Computed values

4H-SiC (P6$_3$mc), Ti$_{Si}$-O$_{i}$ pair, most favourable atomic arrangement for each defect charge
functional: DFT-HSE06
remark: not checked against measurements
change in defect formation energy at -1.5% volumetric strain under hydrostatic deformation, charge state 0: 327 meV
change in defect formation energy at +1.5% volumetric strain under hydrostatic deformation, charge state 0: -317 meV
ΔE$_{form}$ (-2% biaxial strain, (001) plane, q = 0): 490 meV
ΔE$_{form}$ (+2% biaxial strain, (001) plane, q = 0): -488 meV
change in defect formation energy at -1% strain under uniaxial stress along [100] for charge state 0, most favorable orientation: 56 meV
change in defect formation energy at +1% strain under uniaxial stress along [100] for charge state 0, most favorable orientation: -118 meV

monoclinic (P21/c) HfO2 with La on 9.38% of the cation sites and V on 9.38% of the cation sites, stress-free, one quasi-random Hf26La3V3O64 cell
functional: DFT (LDA)
remark: not checked against measurements
mean electronic dielectric constant: 5.46

hexagonal InN (P63mc) with Ge substituting for 6.25% of the In atoms (2.0×10²¹ cm⁻³), periodic neutral impurities, r2SCAN lattice of the undoped host, spin-orbit coupling neglected
functional: LAK on r²SCAN geometries
remark: not checked against measurements
Fermi level position with respect to the conduction band edge (E$_F$ − E$_c$): 2.027 eV

gas-phase reaction Cu(acac) + NH$_3$ → CuH(acac)(NH$_2$), acac: acetylacetonate
functional: PBE0-D3(BJ)//ωB97X-D3(BJ)
remark: the same calculation in ωB97M-V missed its lab check on activation energies
Δ‡H at 298 K (triplet PES, referenced to separated reactants): 222.7 kJ mol⁻¹

a-In-Zn-O (cation ratio In:Zn = 5:1), O atom (bonded to 3 In; 2.90 Å from the defect) at interstitial H (charge -1; as H on metal; nearest metals In at 1.9 Å, In at 1.9 Å, In at 3.2 Å, In at 3.2 Å and In at 3.5 Å)
functional: DFT-r2SCAN
remark: such values missed their lab check; a learned potential made the glass; usually not the lowest form at this charge; includes a lasting rearrangement of the glass
¹⁷O QCC (C_Q): 2.92 MHz
electric field gradient asymmetry parameter: 0.89

Hf$_{0.5}$Zr$_{0.5}$O$_2$ (polar orthorhombic, No. 29) doped with Mg and W on 6.25% and 6.25% of the cation sites respectively, fully relaxed, single Hf$_{14}$Zr$_{14}$Mg$_2$W$_2$O$_{64}$ SQS
functional: DFT-PBEsol
remark: not checked against measurements
computed energy gap (counting any defect levels): 2.56 eV

HfZrO4 (Pc), Sr on Hf's site next to Ti on Hf's site, polar orthorhombic phase, Hf and Zr in alternate (001) planes, charge -1, spin 1/2, about C1 symmetry, nucleus: Zr with 7 O at 2.02 to 2.40 Å, 2.1 Å from the atom with the most spin
functional: PBEsol on HSE06 geometries
remark: this charge is never the stable one; the isotropic part is numerically unsure by about 3 MHz; the isotropic part lacks core polarization
isotropic component of the ⁹¹Zr hyperfine tensor: 9.29 MHz

vapor-phase conversion of ZrF$_4$ and SiH$_2$Cl$_2$ into ZrHF$_3$ and SiHCl$_2$F by exchange of ligands
functional: ωB97X-D3(BJ)
singlet TS entropy with respect to the isolated reactants (step 1 of 2, 298 K, 1 bar): -166.5 J/(mol K)
ZPE correction to the TS enthalpy relative to the isolated reactants (singlet surface, step 1 of 2): 4.7 kJ mol⁻¹

substitutional Co on the Al site at the Σ7(321)[-111] symmetric tilt grain boundary in CsCl-type NiAl, solute concentration per unit boundary area: 1.09 nm⁻²
functional: LDA + Landauer transport
remark: the same calculation in r2SCAN missed its lab check on pure metals' clean boundaries; what a magnetic solute adds depends strongly on the functional; may not be converged
spin-resolved specific resistance (spin up): 1.39 fΩ m²
AR_↓: 1.61 fΩ m²

a-In-Sb-O (In:Sb = 5:1) containing an H_i defect, average over sites
functional: DFT-HSE06
remark: a learned potential made the glass; not checked against measurements; leaves out levels buried in the valence band, so may be too shallow; some of its traps are shallow in r2SCAN, and may ionise in a larger cell
occupied defect-level position referred to E$_{CBM}$ (Kohn-Sham), q = -1, as a hydroxyl beside two trapped electrons: -0.72 eV

hydroxylated MgO (111) at a bridging-OH coverage of 13.1 per square nanometre, etch step *Mg + *OH + HF(g) + H2O(g) → *Mg-F + H2O(g) + H2O(g) (HF turning OH into H2O, with H2O as the proton's relay), computational cell spanning 0.91 nm² in the surface plane
functional: RPBE//r²SCAN+rVV10
remark: not checked against measurements
coadsorption energy E$_{coads}$ of both reactant molecules (negative = bound): -0.64 eV
ΔE$_{rxn}$ with reactants and products at infinite separation: -1.05 eV

Mo–N bond cleavage in MoO$_2$(OH)-NHMoO$_2$OH (a cluster model of an oxidized molybdenum nitride surface) by OH⁻ in aqueous solution, with 3 extra water molecules treated explicitly, 1 mol L⁻¹ etchant, via hydrolysis
functional: ωB97M-V/C-PCM//B3LYP-D4
remark: this method missed its lab check; the change with temperature is unreliable; the metal has fewer neighbors than in many solids, so may react far more easily than its film; the metal may hold too few waters; ωB97M-V's barriers on metals are below measured ones; forms with a further bridge, which can be much lower, were left out
log10 of the per-bond transition state theory rate in s⁻¹ at 80 °C in 1 M etchant: 12.9

glassy GaF$_3$, reaction Ga(PMe3)* + PMe3(g) → Ga(PMe3)2* at a top Ga atom (originally bonded to 5 F), simulation cell with a 1.39 nm² cross-section parallel to the surface
functional: rev-vdW-DF2//r²SCAN+rVV10
remark: not checked against measurements; a state may be metastable; one site of one small amorphous model
ligand-uptake reaction energy: -1.63 eV

wurtzite ZnO, clean (10-10) surface, ordered monolayer of the thiol C6H5F9S (R-SH → RS* + H*, R = 1H,1H,2H,2H-perfluorohexyl, H* on a surface anion), surface density 1.99 molecules per nm², 1 in each cell
functional: r²SCAN+rVV10 on rev-vdW-DF2 geometries
remark: not checked against measurements
average reaction energy per adsorbate (uncoated surface and gas as reference, negative = favourable): -2.75 eV

CH$_3$O* dissociation to CH$_3$* + O* over Si-terminated HfSi(210) (lattice constants b < c < a)
functional: harmonic transition-state theory on RPBE//rev-vdW-DF2
remark: a structure isn't fully relaxed
log10(k$_f$/s⁻¹) at 200 °C: -4.2
log10(k$_f$/s⁻¹) at 300 °C: -1.2
log10(k$_f$/s⁻¹) at 400 °C: 0.8
base-10 logarithm of the per-site reverse rate constant in s⁻¹ at 300 °C and unit coverages: -3.8

amorphous 1:2:1 indium-gallium-zinc oxide, mean spectrum of 8 random O atoms, defect-free quenched configuration #8, spectral broadening 1 eV, measured ZnO peak used as the energy calibration standard
functional: r²SCAN with half a core hole
remark: not checked against measurements; a learned potential made the glass
absorption cross-section at the only O K-edge peak: 0.99 Mb

polar orthorhombic (Pca21) HfO2 with Gd on 6.25% of the cation sites and compensating vacancies on 1.56% of the O sites, (001) film at -3% biaxial strain, one quasi-random Hf30Gd2O63 cell, uniform polarization reversal with the polar and spacer layers swapping roles
functional: DFT (LDA)
remark: the same calculation in r2SCAN+rVV10 missed its lab check; real films switch at far lower fields
E$_c$,int from the path's maximum slope, forward direction: 13.6 MV/cm
intrinsic coercive field for backward switching, from the steepest slope of the energy path: 8.9 MV/cm

Mo(110)/amorphous Al$_2$O$_3$/Mo(110) with an excess of 6.2 O atoms nm⁻², Mo atom (bonded to 3 O at 2.18 to 2.40 Å and 7 Mo at 2.63 to 3.29 Å; 3.1 Å from the defect's centre; in the electrode's outer plane) at La on Mo's site (0.6 Å outside the electrode's outer plane) in a stack
functional: PBEsol ΔSCF on r²SCAN geometries
remark: atoms' shifts narrowly missed their lab check; one small model of the interface; the stack has a lower, rebuilt form
Mo 3d5/2 XPS peak position in binding energy (E$_F$ = 0, calibrated to one measured peak): 228.20 eV
E$_B$(Mo 3d) − mean E$_B$(Mo 3d, defect-free electrode interior): 0.08 eV
Mo 3d binding energy shift due to initial-state effects, relative to the line averaged over the electrode interior before the defect is introduced: 0.25 eV
final-state shift ΔE$_{final}$(Mo 3d) from the defect-free electrode-interior average: -0.17 eV

anatase TiO$_2$ supercell of 16 formula units with 1 La and 1 Sb substituting for Ti, relaxed to zero stress, lowest-energy configuration sampled
functional: DFT-PBEsol
remark: the same calculation in r2SCAN+rVV10 missed its lab check; the rutile cell is partly reconstructed; the rutile cell can't hold a distortion that may lower it; these methods wrongly put other TiO2 phases below rutile
relative phase energy E − E(rutile): -39.8 meV per formula unit

second transition state in the aqueous oxidation of the Si-Si bond of SiH(OH)2-SiH3 (a cluster model of silicon) by H2O2 with NH3, 3 further explicit waters, etchant at 1 mol/L, its parts already together, multistep oxidation; at this point: Si-O forms, Si-Si breaks, O-O breaks and 2 H transfers
functional: ωB97M-V/SMD//B3LYP-D4
Si(central)–Si(leaving) Wiberg index: 0.68
q$_{IAO}$(central Si): 1.33 e
net atomic charge of the leaving Si from IAO population analysis: 0.25 e

HfS2 (P-3m1) with Cl on 5.56% of the S sites (1.7×10²¹ cm⁻³), bulk layered crystal, periodic array of neutral dopants, at the undoped r2SCAN+rVV10 lattice, no spin-orbit coupling
functional: HSE06 on r²SCAN+rVV10 geometries
remark: this method missed its lab check
c-axis electron conductivity mass of the pristine host under equivalent rigid-band n-type doping: 8.72 m0
rigid-band optical mass m*$_{opt}$ perpendicular to c of the undoped crystal at matched electron density: 0.466 m0

gaseous NbF5, name: niobium pentafluoride
functional: binary-encounter-Bethe (BEB) theory on G0W0 levels//ωB97X-D3(BJ)
remark: not checked against measurements
20 eV total electron ionisation (EI) cross-section: 1.16 Å²
30 eV total electron ionisation (EI) cross-section: 4.04 Å²
50 eV total electron ionisation (EI) cross-section: 7.19 Å²
70 eV total electron ionisation (EI) cross-section: 8.66 Å²
100 eV total electron ionisation (EI) cross-section: 9.43 Å²
200 eV total electron ionisation (EI) cross-section: 8.82 Å²

bond scission in SiCl$_2$* yielding SiCl* + Cl* on Si-terminated Mo$_3$Si(110) after adsorption of an additional 14.8 Si atoms nm⁻², 1.35 nm² of surface per periodic cell
functional: RPBE//rev-vdW-DF2
remark: an adsorbed state may be short-lived; the layer has a lower arrangement that the search missed
barrier height from the adsorbed reactant to the transition state: 0.57 eV

MoI$_4$* + H* → MoI$_3$* + HI* on Mo/Si-terminated tetragonal MoSi$_2$(110)
functional: optB88-vdW//rev-vdW-DF2
remark: this method puts whole depositions too far uphill
reaction energy E$_{rxn}$, non-interacting separate adsorbates: 1.49 eV